Calculated properties

Q: What does r2SCAN give for Be3WN4 (P63mc)?
A: The lattice thermal conductivity in its best direction at 300 K by the Boltzmann equation in r2SCAN is 26.78 W/(m K), the free path beyond which half of the heat is carried at 300 K by the Boltzmann equation in r2SCAN is 80.3 nm, the mean lattice thermal conductivity with one isotope of each element at 300 K by the Boltzmann equation in r2SCAN is 24.11 W/(m K) and the share of the heat-carrying phonons' scattering that is by four-phonon collisions at 300 K by the Boltzmann equation in r2SCAN is 4 %.

Q: What does r2SCAN give for LuPdIn (P-62m)?
A: The formation energy is -0.86 eV per atom.

Q: What does G0W0 with spin-orbit coupling give for HgSiSe3 (P42/mnm)?
A: The calculated band gap is 2.51 eV.

As measured, GaSe (phase not stated) has a formation enthalpy of -161.2 kJ/mol, or -0.8354 eV/atom.
Task: estimate the r2SCAN+rVV10 result for GaSe (C2/m).
Answer: formation energy -0.64 eV per atom

Q: What does the Bethe-Salpeter equation (on r2SCAN's bands) give for Cs2ZrCl6 (Fm-3m)?
A: The total oscillator strength of the first bright exciton is 1.18 per nm³, the height of the lowest singlet exciton above the lowest triplet is 216.1 meV, the binding energy of the lowest singlet exciton by the Bethe-Salpeter equation is 1.913 eV and the height of the first bright exciton above the lowest singlet is 356 meV.

Task: estimate the r2SCAN result for Mo4TcSiB2 (I4/mcm).
Answer: formation energy -0.40 eV per atom

Q: What does r2SCAN give for double perovskite Ba2MgUO6?
A: The electronic permittivity by r2SCAN is 4.07.

Q: What does isotropic Eliashberg theory in PBEsol give for La3Bi (Pm-3m)?
A: The superconducting temperature by isotropic Eliashberg theory is 4.6 K.

Task: estimate the r2SCAN result for AgPb2InS4 (C2/m).
Answer: net magnetic moment 0.00 μB per atom

Task: estimate the r2SCAN result for Ac3I (P-6m2).
Answer: largest atomic moment 0.13 μB, magnetisation 0.00 T, size of the spin polarisation at Fermi level 0.0 % and lead of parallel spins over the best other order -8 meV per magnetic atom

Q: What does r2SCAN+rVV10 give for BaZnO2 (P3121)?
A: The net magnetic moment is 0.00 μB per atom.

Q: What does HSE06 give for LiSrLuN2 (P3m1)?
A: The calculated band gap is 3.33 eV.